crystal & symmetry & functional & lowest zone-center optical phonon frequency (negative if imaginary) [cm-1] \\
\hline
NiIrRuCu & F-43m & PET-OMat-S (machine-learned potential) & 139.8 \\
Al7Ni3 & Im-3m & MACE-MPA-0 (machine-learned potential) & 57.58 \\
GaAu2Ag & F-43m & RPBE & 89.23 \\
ZrSi2CGe2 & P3m1 & PET-OMAD-S (machine-learned potential) & -32.75 \\